First-principles data

Within DFT (r2SCAN), crystalline MoWN2 on amorphous HfSiO4 (remark: a learned potential made the glass) is found to have a vacuum work function of the electrode cleaved from the insulator of 4.975 eV and an unrelaxed work of adhesion of 1.442 J/m2.
Within r2SCAN with HSE06 band edges, crystalline Cr3Pt on amorphous Al2O3 with 4.5 O/nm² between them (remark: a learned potential made the glass; doubtful) is found to have a ΦBp of 3.376 eV.
the Fe (110)/YOF (0001) (rhombohedral oxyfluoride structure) interface was studied in r2SCAN+rVV10 with HSE06 band edges, where its ΦBn equals 2.92 eV.
P6/mmm HfB2(10-11) on R-3c ZnCO3(10-14) was studied in r2SCAN+rVV10 (remark: this method failed a lab check: work of separation), where its W_sep equals 1.10 J/m2.
Pd3Be on amorphous HfO2 was studied in DFT (r2SCAN) (remark: a learned potential made the glass; this method failed a lab check: effective work function on HfO₂), where its effective work function equals 4.671 eV.
Ir(111) on HfGeO4(112) (scheelite structure) was studied in r2SCAN+rVV10 (remark: this method failed a lab check: a work of adhesion's change between two substrates), where its W_sep equals 1.74 J/m2, its interfacial work of adhesion (bounded above by 2γ of the metal) equals 1.74 J/m2 and its contact angle (CA) equals 114 degrees.
amorphous Al0.8Nb0.2O1.7 on Si was studied in dielectric-dependent PBE0 (remark: a learned potential made the glass; this method failed its lab check), where its computed gate dielectric bandgap equals 6.670 eV.
interfacial Pt_Ti in TiSi(010)/Si(110) (at a coverage of 1.59 × 10¹⁴ atoms cm⁻²) was studied in DFT (r2SCAN) (remark: another sort of site lies lower; a nearly equal site gives another shift; an idealized interface; this method failed its lab check), where its electron barrier height equals 0.26 eV and its Schottky barrier height to p-type material, φBp equals 0.52 eV.
crystalline CuIr on an a-HfO2 substrate, with 4.5 interfacial O atoms per nm² was studied in DFT (r2SCAN) (remark: a learned potential made the glass; this method failed its lab check), where its effective work function equals 5.593 eV.
Within hybrid DFT (HSE06), ZrB2(0001)/GaN(0001) interface with C substituted for N (at a coverage of 2.85 × 10¹⁴ atoms cm⁻²) (remark: a lone dopant may differ; an idealized interface; the same calculation in r2SCAN failed its lab check on Si and Ge) is found to have an electron Schottky barrier height shift, doped minus undoped of 0.07 eV.
Within r2SCAN+rVV10 with HSE06 band edges, ScRh3 (110) [Pm-3m] on a Sb2S3 (100) [Pnma] substrate (remark: this method failed a lab check: a barrier's change between two metals on one substrate) is found to have a ΦBn of 0.79 eV and a ΦBp of 1.00 eV.
Within r2SCAN+rVV10, Pm-3m YbPd(110) on P-3m1 TiSe2(0001) is found to have a W_sep of 1.57 J/m2, a minimum atom–atom distance between film and substrate of 2.72 Å and a work function of YbPd minus that of TiSe2 of -2.29 eV.
Cd0.125Zn0.875O/Mg0.0625Zn0.9375O on Cd0.125Zn0.875O(0001) was studied in HSE06 + spin-orbit coupling, where its Ec(Mg0.0625Zn0.9375O) - Ec(Cd0.125Zn0.875O) equals 0.357 eV, its computed bandgap of Cd0.125Zn0.875O equals 2.140 eV and its computed bandgap of Mg0.0625Zn0.9375O equals 2.611 eV.
Within r2SCAN+rVV10 with HSE06 band edges, the PrScO3 (101) [Pnma]/PbTiO3 (100) [P4mm] heterojunction (remark: 4f levels left out) is found to have an Ev(PrScO3) - Ev(PbTiO3) of -0.66 eV and an Ec(PrScO3) - Ec(PbTiO3) of 2.55 eV.
the MoS2 (0001) [R3m]/GaN (111)A [F-43m] heterojunction was studied in r2SCAN+rVV10 with HSE06 band edges, where its Ev(MoS2) - Ev(GaN) equals 2.02 eV and its Ec(MoS2) - Ec(GaN) equals 0.42 eV.
Within r2SCAN+rVV10, the Tl (0001)/MoB2 (01−12) (rhombohedral MoB2 structure) interface is found to have a W_sep of 1.88 J/m2, an interfacial work of adhesion (bounded above by 2γ of the metal) of 0.94 J/m2, a contact angle (CA) of 0 degrees and a vertical distance across the interface of 2.04 Å.
Within r2SCAN with HSE06 band edges, TaIr/4H-SiC (0001) (remark: this method failed its lab check) is found to have a ΦBn of 1.13 eV and a ΦBp of 2.00 eV.
Within DFT (r2SCAN), largely disordered IrZr on an a-ZrO2 substrate, with 7 interfacial O atoms per nm² (remark: a learned potential made the glass) is found to have a vacuum work function of the electrode cleaved from the insulator of 4.273 eV.
MoSTe on Mo0.25W0.75Se2 was studied in r2SCAN+rVV10 with HSE06 band edges, where its Ec(MoSTe) - Ec(Mo0.25W0.75Se2) equals 0.269 eV.
Within r2SCAN+rVV10, Pbam Ti9Se2(010) on Fm-3m CaSe(100) is found to have a minimum atom–atom distance between film and substrate of 2.76 Å and an interface dipole potential of 1.23 eV.
Within HSE06 with r2SCAN's spin-orbit shift, monolayer Mo0.25W0.75Se2 stacked on monolayer ZrSe2 is found to have a computed bandgap of ZrSe2 of 1.075 eV and a computed bandgap of Mo0.25W0.75Se2 of 1.741 eV.
Within r2SCAN+rVV10 with HSE06 band edges, the In (101)/ZrO2 (001) (tetragonal zirconia structure) interface is found to have a ΦBn of 0.97 eV.
Within r2SCAN+rVV10 with HSE06 band edges, the ZnCN2 (100) [I-42d]/Si3Ge (210) [P-4m2] [diamond structure (310)] heterojunction is found to have an Ev(ZnCN2) - Ev(Si3Ge) of -2.23 eV and an Ec(ZnCN2) - Ec(Si3Ge) of 1.87 eV.
Within r2SCAN+rVV10, the Al (111)/SnO2 (101) (rutile structure) interface is found to have a vertical distance across the interface of 0.79 Å.
Within r2SCAN+rVV10, the CuZn (110)/Ta2C (01−12) (anti-CdI2 structure) interface is found to have a W_sep of 3.50 J/m2, an interfacial work of adhesion (bounded above by 2γ of the metal) of 3.23 J/m2, a contact angle (CA) of 0 degrees and a vertical distance across the interface of 1.82 Å.
Within r2SCAN+rVV10, Pt(111) on B-ended MgB2(0001) (aluminium diboride structure) (remark: this method failed its lab check) is found to have a W_sep of 4.39 J/m2, an interfacial work of adhesion (bounded above by 2γ of the metal) of 4.20 J/m2 and a contact angle (CA) of 0 degrees.
CaSi/Si (111), with segregated Ag was studied in r2SCAN with HSE06 band edges (remark: this method failed its lab check), where its ΦBn equals 0.77 eV and its ΦBp equals 0.35 eV.
Within r2SCAN+rVV10, CaCd2As2 (0001) [P-3m1] on top of CaCN2 (01-12) [R-3m] is found to have a W_sep of 0.69 J/m2, a minimum atom–atom distance between film and substrate of 2.37 Å and an interface dipole potential of 0.77 eV.
HfGe/Si (001) was studied in DFT (r2SCAN), where its interface energy per unit area equals 0.88 J/m2.
Within r2SCAN+rVV10 with HSE06 band edges, Pt (110) [Fm-3m] on a ZnCN2 (110) [I-42d] substrate (remark: this method failed a lab check: a barrier's change between two metals on one substrate) is found to have a ΦBn of 2.80 eV and a ΦBp of 2.12 eV.
Within r2SCAN+rVV10, CdSnAs2 (110) [I-42d] on top of InGaSb2 (112) [P-4m2] [zincblende (110)], coincidence cell 2 is found to have a W_sep of 1.25 J/m2, a d_min across the interface of 2.46 Å and an interface dipole energy of 0.18 eV.
Within DFT (r2SCAN), WGe2/ZnS (110) is found to have an interface energy per unit area of 1.26 J/m2.